the aqueous cleavage of the Si-C bond of Si(OH)3-CH2SiH3 (a cluster model of SiC or SiCO) by acid hydrolysis with H3O⁺, 3 further explicit waters, etchant at 1 mol/L, dissociative path / ωB97M-V/SMD//B3LYP-D4 (remark: this method missed its lab check; probably too high, as the hydronium must stay beside the bond) / ΔE‡_elec(gas) contribution to ΔG‡ (25 °C): 55.4 kJ/mol / continuum solvation contribution to the Gibbs energy of activation at 25 °C: 44.4 kJ/mol / zero-point energy contribution to the Gibbs free energy of activation at 25 °C: 4.9 kJ/mol / thermal enthalpy contribution to the Gibbs free energy of activation at 25 °C: -5.5 kJ/mol / activation entropy term −TΔS‡ at 25 °C: 65.1 kJ/mol
the aqueous cleavage of the Si-O bond of Si(OH)3-OH by OH⁻, 3 further explicit waters, etchant at 1 mol/L, associative path / ωB97M-V/SMD//B3LYP-D4 (remark: this method missed its lab check) / ΔE‡_elec(gas) contribution to ΔG‡ (25 °C): 37.6 kJ/mol / continuum solvation contribution to the Gibbs energy of activation at 25 °C: 12.8 kJ/mol / zero-point energy contribution to the Gibbs free energy of activation at 25 °C: -3.0 kJ/mol / thermal enthalpy contribution to the Gibbs free energy of activation at 25 °C: -1.5 kJ/mol / activation entropy term −TΔS‡ at 25 °C: 3.5 kJ/mol
the aqueous cleavage of the Si-F bond of Si(SiH3)3-F (a cluster model of silicon after a halogen's etch) by OH⁻, 6 further explicit waters, etchant at 1 mol/L, associative path / ωB97M-V/SMD//B3LYP-D4 (remark: this method missed its lab check; rough, as its top isn't a saddle) / ΔE‡_elec(gas) contribution to ΔG‡ (25 °C): -77.1 kJ/mol / continuum solvation contribution to the Gibbs energy of activation at 25 °C: 36.7 kJ/mol / zero-point energy contribution to the Gibbs free energy of activation at 25 °C: 8.9 kJ/mol / thermal enthalpy contribution to the Gibbs free energy of activation at 25 °C: 1.8 kJ/mol / activation entropy term −TΔS‡ at 25 °C: 50.2 kJ/mol
solution-phase oxidation by HO2⁻ of the Si–Si linkage in Si(SiH3)2(OH)–SiH3 (a cluster mimicking silicon, with water as solvent), no additional explicit water molecules, 1 M etchant, stepwise oxidation / ωB97M-V/SMD//B3LYP-D4 (remark: this method missed its lab check; with so few waters the separated reactants lie too high, so the etchant seems too reactive) / ΔE‡_elec(gas) contribution to ΔG‡ (25 °C): 42.7 kJ/mol / continuum solvation contribution to the Gibbs energy of activation at 25 °C: -10.5 kJ/mol / zero-point energy contribution to the Gibbs free energy of activation at 25 °C: 0.8 kJ/mol / thermal enthalpy contribution to the Gibbs free energy of activation at 25 °C: -2.1 kJ/mol / activation entropy term −TΔS‡ at 25 °C: 7.3 kJ/mol
acidic hydrolysis of SiH3-F with H3O⁺ in aqueous solution (Si–F bond scission), extra explicit waters: 3, etchant: 1 M, mechanism: associative / ωB97M-V/SMD//B3LYP-D4 (remark: this method missed its lab check; probably too high, as the hydronium must stay beside the bond) / ΔE‡_elec(gas) contribution to ΔG‡ (25 °C): 22.2 kJ/mol / continuum solvation contribution to the Gibbs energy of activation at 25 °C: 6.5 kJ/mol / zero-point energy contribution to the Gibbs free energy of activation at 25 °C: 0.5 kJ/mol / thermal enthalpy contribution to the Gibbs free energy of activation at 25 °C: -0.3 kJ/mol / activation entropy term −TΔS‡ at 25 °C: 43.2 kJ/mol
the aqueous cleavage of the Si-O bond of Si(OSiH3)2Cl-OSiH3 (a cluster model of SiO2) by HF2⁻, 3 further explicit waters, etchant at 1 mol/L, associative path / ωB97M-V/SMD//B3LYP-D4 (remark: this method missed its lab check) / ΔE‡_elec(gas) contribution to ΔG‡ (25 °C): -67.3 kJ/mol / continuum solvation contribution to the Gibbs energy of activation at 25 °C: 42.4 kJ/mol / zero-point energy contribution to the Gibbs free energy of activation at 25 °C: 10.5 kJ/mol / thermal enthalpy contribution to the Gibbs free energy of activation at 25 °C: 1.7 kJ/mol / activation entropy term −TΔS‡ at 25 °C: 57.1 kJ/mol
aqueous cleavage of the Hf-O bond of Hf(OH)3-OY(OH)2(H2O) (a cluster model of doped or mixed HfO2) by HF with H3O⁺, 1 M pre-complexed etchant, +3 explicit H2O, new metal-ligand bond forms first / ωB97M-V/SMD//B3LYP-D4 (remark: this method missed its lab check; the metal has fewer neighbors than in many solids, so may react far more easily than its film; the metal may hold too few waters; ωB97M-V's barriers on metals are below measured ones; forms with a further bridge, which can be much lower, were left out) / ΔE‡_elec(gas) contribution to ΔG‡ (25 °C): 88.3 kJ/mol / continuum solvation contribution to the Gibbs energy of activation at 25 °C: -29.6 kJ/mol / zero-point energy contribution to the Gibbs free energy of activation at 25 °C: -11.8 kJ/mol / thermal enthalpy contribution to the Gibbs free energy of activation at 25 °C: -3.6 kJ/mol / activation entropy term −TΔS‡ at 25 °C: 6.0 kJ/mol
Si–N bond-breaking reaction between HF and Si(NHSiH3)2(NH2)-NH2 (silicon nitride in the cluster approximation) under aqueous conditions, extra explicit waters: 3, etchant: 1 M, mechanism: associative / ωB97M-V/SMD//B3LYP-D4 (remark: this method missed its lab check; ωB97M-V's Si-N barriers are far below those from measured etch rates) / ΔE‡_elec(gas) contribution to ΔG‡ (25 °C): 5.6 kJ/mol / continuum solvation contribution to the Gibbs energy of activation at 25 °C: 30.9 kJ/mol / zero-point energy contribution to the Gibbs free energy of activation at 25 °C: -11.7 kJ/mol / thermal enthalpy contribution to the Gibbs free energy of activation at 25 °C: 3.4 kJ/mol / activation entropy term −TΔS‡ at 25 °C: -9.1 kJ/mol
the aqueous cleavage of the Si-O bond of SiF3-OSi(OH)3 (a cluster model of SiO2) by H3PO4, 3 further explicit waters, etchant at 1 mol/L, associative path / ωB97M-V/SMD//B3LYP-D4 (remark: this method missed its lab check) / ΔE‡_elec(gas) contribution to ΔG‡ (25 °C): -78.6 kJ/mol / continuum solvation contribution to the Gibbs energy of activation at 25 °C: 39.3 kJ/mol / zero-point energy contribution to the Gibbs free energy of activation at 25 °C: 12.0 kJ/mol / thermal enthalpy contribution to the Gibbs free energy of activation at 25 °C: -8.1 kJ/mol / activation entropy term −TΔS‡ at 25 °C: 76.2 kJ/mol
the aqueous oxidation of the Si-H bond of Si(GeH3)2(SiH3)-H (a cluster model of SiGe) by HO2⁻, 3 further explicit waters, etchant at 1 mol/L, multistep oxidation / ωB97M-V/SMD//B3LYP-D4 (remark: this method missed its lab check; probably too high, as this functional overestimates saddles with a long O-O bond) / ΔE‡_elec(gas) contribution to ΔG‡ (25 °C): -47.0 kJ/mol / continuum solvation contribution to the Gibbs energy of activation at 25 °C: 89.9 kJ/mol / zero-point energy contribution to the Gibbs free energy of activation at 25 °C: 0.0 kJ/mol / thermal enthalpy contribution to the Gibbs free energy of activation at 25 °C: 1.8 kJ/mol / activation entropy term −TΔS‡ at 25 °C: 51.4 kJ/mol
acidic Si–O hydrolysis (cluster: Si(OSiH3)2(CH3)-OSiH3, model for: low-k SiCOH, etchant: aq. H3O⁺), extra explicit waters: 3, etchant: 1 M, mechanism: associative / ωB97M-V/SMD//B3LYP-D4 (remark: this method missed its lab check; probably too high, as the hydronium must stay beside the bond) / ΔE‡_elec(gas) contribution to ΔG‡ (25 °C): -5.3 kJ/mol / continuum solvation contribution to the Gibbs energy of activation at 25 °C: 35.2 kJ/mol / zero-point energy contribution to the Gibbs free energy of activation at 25 °C: 4.8 kJ/mol / thermal enthalpy contribution to the Gibbs free energy of activation at 25 °C: -3.7 kJ/mol / activation entropy term −TΔS‡ at 25 °C: 65.2 kJ/mol
aqueous cleavage of the Si-O bond of Si(CH3)-O at a corner of the cage Si4O6, whose other corners bear H (a cluster model of a low-k organosilicate) by F⁻, extra explicit waters: 3, etchant: 1 M, mechanism: associative / ωB97M-V/SMD//B3LYP-D4 (remark: this method missed its lab check) / ΔE‡_elec(gas) contribution to ΔG‡ (25 °C): -61.7 kJ/mol / continuum solvation contribution to the Gibbs energy of activation at 25 °C: 39.8 kJ/mol / zero-point energy contribution to the Gibbs free energy of activation at 25 °C: 8.0 kJ/mol / thermal enthalpy contribution to the Gibbs free energy of activation at 25 °C: 0.4 kJ/mol / activation entropy term −TΔS‡ at 25 °C: 55.5 kJ/mol
the aqueous cleavage of the Si-O bond of SiF3-OSi(OH)3 (a cluster model of SiO2) by water (helped by F⁻), 3 further explicit waters, etchant at 1 mol/L, associative path / ωB97M-V/SMD//B3LYP-D4 (remark: this method missed its lab check) / ΔE‡_elec(gas) contribution to ΔG‡ (25 °C): 61.3 kJ/mol / continuum solvation contribution to the Gibbs energy of activation at 25 °C: 15.0 kJ/mol / zero-point energy contribution to the Gibbs free energy of activation at 25 °C: -3.8 kJ/mol / thermal enthalpy contribution to the Gibbs free energy of activation at 25 °C: -2.6 kJ/mol / activation entropy term −TΔS‡ at 25 °C: 5.2 kJ/mol
the aqueous cleavage of the Si-N bond of Si(NH2)(OH)2-N(SiH3)2 (a cluster model of silicon nitride) by water, 3 further explicit waters, in pure water, associative path / ωB97M-V/SMD//B3LYP-D4 (remark: this method missed its lab check; ωB97M-V's Si-N barriers are far below those from measured etch rates) / ΔE‡_elec(gas) contribution to ΔG‡ (25 °C): 46.7 kJ/mol / continuum solvation contribution to the Gibbs energy of activation at 25 °C: -29.1 kJ/mol / zero-point energy contribution to the Gibbs free energy of activation at 25 °C: 0.3 kJ/mol / thermal enthalpy contribution to the Gibbs free energy of activation at 25 °C: -2.3 kJ/mol / activation entropy term −TΔS‡ at 25 °C: 49.2 kJ/mol
H2SO5-induced oxidation in water of the Si–Ge linkage in a SiH2(GeH3)–GeH3 cluster representing SiGe, extra explicit H2O: 3, etchant: 1 M and preassociated, oxidation: single-step / ωB97M-V/SMD//B3LYP-D4 (remark: this method missed its lab check; ωB97M-V's barriers for Ge and SiGe are far above those from measured etch rates) / ΔE‡_elec(gas) contribution to ΔG‡ (25 °C): 77.0 kJ/mol / continuum solvation contribution to the Gibbs energy of activation at 25 °C: 12.7 kJ/mol / zero-point energy contribution to the Gibbs free energy of activation at 25 °C: -2.6 kJ/mol / thermal enthalpy contribution to the Gibbs free energy of activation at 25 °C: 3.1 kJ/mol / activation entropy term −TΔS‡ at 25 °C: 46.6 kJ/mol
breaking of the Si-O bond in a cluster model of SiO2, Si(OH)3-OSi(OH)3, on reaction with OH⁻ in the aqueous phase, 1 further explicit water, etchant at 1 mol/L, associative path / ωB97M-V/SMD//B3LYP-D4 (remark: this method missed its lab check; with so few waters the separated reactants lie too high, so the etchant seems too reactive) / ΔE‡_elec(gas) contribution to ΔG‡ (25 °C): 39.3 kJ/mol / continuum solvation contribution to the Gibbs energy of activation at 25 °C: 7.7 kJ/mol / zero-point energy contribution to the Gibbs free energy of activation at 25 °C: 0.2 kJ/mol / thermal enthalpy contribution to the Gibbs free energy of activation at 25 °C: -3.3 kJ/mol / activation entropy term −TΔS‡ at 25 °C: 7.7 kJ/mol